Calculated properties

intermetallic ScIrSn2 [Cmcm, orthorhombic] by DFT (r2SCAN) => unscreened plasma energy of free electrons 2.84 eV, least unscreened plasma energy over polarisations 2.53 eV, lowest plasmon 15.60 eV, sunlight absorbed by an opaque piece 45 %, daylight through a 10 nm film 22 %, width of hyperbolic range 0.00 eV
intermetallic La2Cu4Ga3Sn [P-4m2, tetragonal] by DFT (r2SCAN) => unscreened plasma energy of free electrons 4.62 eV, least unscreened plasma energy over polarisations 3.71 eV, lowest plasmon 13.12 eV, plasmonic quality −ε1/ε2 at 633 nm 0.24, sunlight absorbed by an opaque piece 39 %, daylight through a 10 nm film 30 %